First-principles data

CH3CH2I adsorbed on Mo(110) precovered with 10.7 F per nm², 1.12 nm² cell
functional: RPBE//rev-vdW-DF2
remark: the same calculation in rev-vdW-DF2 missed its lab check on clean surfaces; the layer has a lower arrangement that the search missed
adsorption energy (negative if bound): -0.06 eV
change in adsorption energy from the clean surface (positive if weaker): 0.50 eV

m-ZrO2 (111) slab in vacuum (P21/c, 6 cation layers), bare, defects per 49 Å²: 2 Al on Zr and 1 V_O, dopant position: middle layers
functional: r²SCAN on r²SCAN+rVV10 geometries
remark: not checked against measurements
solution energy (taking up corundum and giving off monoclinic ZrO2): 1.531 eV per Al
magnitude of the change on doping in the vacuum-level step: 0.40 eV

wurtzite aluminum nitride in P63mc, Mg_Al-C_N pair, charge +1, spin 1/2, about C1 symmetry, nucleus: C with 1 N at 1.59 Å, 3 Al at 1.93 to 2.25 Å and 1 Mg at 2.37 Å, part of the defect and with the most spin
functional: r²SCAN on HSE06 geometries
remark: this charge is never the stable one; in a test radical the isotropic part was over 25% off the all-electron value
isotropic ¹³C hyperfine coupling a: 124 MHz
axial ¹³C hyperfine coupling b (A∥ = a + 2b): 63.3 MHz

a-InGaO (In:Ga = 1:1), In atom (with a share of the trapped electrons; neighbours O at 2.10, 2.11 and 2.13 Å; nearest metal In at 2.76 Å; 1.49 Å from the defect) at an O vacancy with one H 3.4 Å away (charge -1; as H on metal; the missing O was bonded to 3 In and 1 Ga; the metals nearest to the vacant site are In at 1.5 Å, In at 2.0 Å, Ga at 2.2 Å, In at 3.3 Å and Ga at 3.6 Å)
functional: LAK on r²SCAN geometries
remark: such values missed their lab check, which had only other elements; a learned potential made the glass; metals trap two of the electrons, and in HSE06 such forms are almost never as stable as charge +1
quadrupole coupling C_Q of ¹¹⁵In: -249 MHz
field-gradient asymmetry η: 0.72

the reactant complex of the gas-phase insertion SiH2I2 + SiHCl → SiH2ISiHClI, singlet
functional: r²SCAN-D4//ωB97X-D3(BJ)
remark: not checked against measurements
enthalpy at 298 K relative to the separated reactants: -41.2 kJ/mol

Al8As7Sb in F-43m, Ti_Al, ordered alloy, 16e, As×4 at 2.48 Å on average
functional: r2SCAN
remark: the spin is unsure
unpaired electrons (charge +1): 0.0
unpaired electrons (charge 0): 1
unpaired electrons (charge -1): 2
local moment on the Ti atom (charge 0, in its PAW sphere): 0.91 μB
local moment on the Ti atom (charge -1, in its PAW sphere): 1.50 μB

fluorine-modified monoclinic HfO2(-111) (formerly bare, O substituted by 2 F, 0.8 per nm²), recoil ejection of HfF from the surface, HfF (bridging ligands included) given a 19.28 eV kick normal to and out of the surface, 5 Hf-O, 1 Hf-F and 1 F-Hf bonds to the surface, Hf lying 1.23 Å below the top atom, 1.31 nm² lateral cell, 0 K, one MD run, desorbing fragment = kicked atoms with retained ligands, minus any that broke loose
functional: r²SCAN molecular dynamics
remark: may be off, as the trajectory didn't conserve energy well
kinetic energy of the departing fragment along the normal (at 146.69 fs): 1.94 eV
kinetic energy of the departing fragment along the normal (at 186.24 fs): 1.62 eV
kinetic energy of the departing fragment along the normal (at 226.66 fs): 1.19 eV
kinetic energy of the departing fragment along the normal (at 275.3 fs): 1.07 eV
kinetic energy of the departing fragment along the normal (at 327.47 fs): 1.05 eV

excess Sn atom in non-crystalline Ta40W35Si25, relaxed from the largest voids, site-averaged
functional: PBEsol on r²SCAN geometries
remark: the same calculation in r2SCAN missed its lab check; a learned potential made the glass; an estimate, as the glass settled further at some sites; single hops understate the barrier to diffusion
solution energy at the easiest hop's saddle (against bulk Sn): 3.57 eV

hydrogen interstitial (H_i) in a-In-Ga-Zn-O with In:Ga:Zn = 10:1:1, structure 6, 177 atoms per cell
functional: HSE06
remark: a learned potential made the glass; the activation energy is too high, to judge by measurements
long-range migration barrier from the deepest site (charge +1): 1.27 eV

an extra Be atom in organosilicate glass (SiCOH) with two methyl groups to three Si, charge +2, Fermi level at mid-gap, mean over cells' lowest sites
functional: DD-PBE0 on r²SCAN geometries
remark: not checked against measurements; the glass is a bond-switching model
solution energy (against a free Be atom): -3.06 eV

4H-silicon carbide, F_i-S_C pair, 4H polytype, charge 0, spin 1/2, on the hexagonal site of C, about Cs symmetry, nucleus: C with 4 Si at 1.88 to 1.89 Å, 3.55 Å from the atom with the most spin, mean of 2 alike
functional: HSE06
remark: probably depends on the cell's size
principal ¹³C hyperfine value (smallest in size): 27.7 MHz
principal ¹³C hyperfine value (middle in size): 27.9 MHz
principal ¹³C hyperfine value (largest in size): 28.2 MHz
core-polarization part of the isotropic ¹³C hyperfine coupling: 0.90 MHz

exchange reaction CuI(g) + SiCl4(g) → CuCl(g) + SiCl3I(g)
functional: ωB97M-V//ωB97X-D3(BJ)
Eckart tunneling factor at the highest transition state (100 °C): 1
Eckart tunneling factor at the highest transition state (200 °C): 1
Eckart tunneling factor at the highest transition state (300 °C): 1
Eckart tunneling factor at the highest transition state (400 °C): 1

O interstitial defect in the vicinity of the orthorhombic HfO2(100)/a-SiO2 interface, 0.1 Å into the orthorhombic HfO2 from interface 1, bonded to 1 Hf + 1 O at charge +1, bonded to 1 Hf + 1 Si at charge -2
functional: TASK
remark: one site in one model; the same calculation in HSE06 missed its lab check
transition level above valence band of orthorhombic HfO2 (+1/0): 1.38 eV
transition level above valence band of orthorhombic HfO2 (0/-2): 1.17 eV

hydroxylated (0001) surface of wurtzite ZnO with 5.6 bridging OH groups per nm², C atom (in C2H5Zn; bonded to 2 H, C and Zn) of reacted ZnEt2 (split into C2H5Zn (on O) and C2H5 (on Zn)), adsorbed at a surface density of 0.92 × 10¹⁴ per cm²
functional: r²SCAN+rVV10
remark: the slab has an unscreened polarization field; other products may be lower
bond length C-H: 1.09 Å
bond length C-C: 1.53 Å
bond length C-Zn: 1.95 Å
height above the adsorbate-free surface's top heavy atom: 3.6 Å

amorphous GeS2 network, one CH4 molecule, at one cell's bottleneck, in a ring of 12 Ge and 12 S atoms, centred 2.61 Å from the nearest atom of the undisturbed glass, closest contact H to S 2.55 Å
functional: r²SCAN+rVV10
remark: a learned potential made the glass
length of the hop over the barrier: 3.8 Å
largest net move of an atom of the glass in the hop over the barrier: 0.3 Å
barrier of that single hop from its shallower side (at coarser settings): 0.32 eV
barrier of that single hop from its deeper side (at coarser settings): 0.39 eV

F_O in amorphous In-Ga-Zn-O (In:Ga:Zn = 5:1:6), where the host O had bonds of 1.90, 1.97, 2.11 and 2.12 Å to Ga, Zn, In and Zn, respectively
functional: HISS
remark: a learned potential made the glass; not checked against measurements; one site in one model
Fermi level, counted upwards from the conduction band minimum, at which the ion takes two electrons and parts into a neutral O vacancy and a distant ion (charge +1): 0.63 eV